Simulation summary

With r2SCAN+rVV10 and r2SCAN, we obtain for AgCd2AlTe4 (I-42m) an elastic stiffness C11 of 59.0 GPa, an elastic stiffness C12 of 39.3 GPa, an elastic stiffness C13 of 40.3 GPa, an elastic stiffness C33 of 56.6 GPa, an elastic stiffness C44 of 20.9 GPa and an elastic stiffness C66 of 20.9 GPa.
Calculations on Ga4GeS7 (Pc) with DFT (r2SCAN) yield an elastic stiffness C44 of 21.2 GPa, an elastic stiffness C55 of 14.7 GPa, an elastic stiffness C66 of 17.1 GPa, an elastic stiffness C15 of -1.2 GPa, an elastic stiffness C25 of -0.4 GPa and an elastic stiffness C35 of -3.5 GPa.
Calculations on Pr3WO6(BO3) (P63) with DFT (r2SCAN) yield an elastic stiffness C11 of 215 GPa, an elastic stiffness C12 of 94.9 GPa, an elastic stiffness C13 of 88.3 GPa, an elastic stiffness C33 of 203 GPa and an elastic stiffness C44 of 55.4 GPa.
Calculations on Cd4SeS3 (Pmn21) with r2SCAN+rVV10 and r2SCAN yield an elastic stiffness C44 of 13.3 GPa, an elastic stiffness C55 of 13.3 GPa and an elastic stiffness C66 of 14.4 GPa.
With PBEsol+U, we obtain for Cu3GeO4 (Pmn21) an elastic stiffness C11 of 234 GPa, an elastic stiffness C12 of 91.3 GPa, an elastic stiffness C13 of 71.7 GPa, an elastic stiffness C22 of 164 GPa, an elastic stiffness C23 of 78.8 GPa and an elastic stiffness C33 of 152 GPa.
Calculations on Hg3AsS4Cl (P63mc) with DFT (r2SCAN) yield an elastic stiffness C11 of 75.8 GPa, an elastic stiffness C12 of 32.1 GPa, an elastic stiffness C13 of 16.6 GPa, an elastic stiffness C33 of 22.9 GPa and an elastic stiffness C44 of 10.2 GPa.
Calculations on strontium aluminate (C2) with DFT (r2SCAN) yield an elastic stiffness C44 of 50.9 GPa, an elastic stiffness C55 of 60.3 GPa, an elastic stiffness C66 of 43.3 GPa, an elastic stiffness C15 of 20.8 GPa, an elastic stiffness C25 of 1.8 GPa and an elastic stiffness C35 of 9.7 GPa.
Calculations on KH4C2PO6 (P21) with DFT (r2SCAN) yield an elastic stiffness C46 of -2.1 GPa.